Simulation summary

## Ca6Sn2NF (Fm-3m, No. 225)
DFT (r2SCAN) results
E_form: -1.44 eV atom⁻¹

## stannite copper manganese tin sulfide (I-42m, No. 121)
r2SCAN with the gap of HSE06, with independent particles results
extinction coefficient k of the film at 248 nm: 1.06
index of refraction of the film at 248 nm: 2.68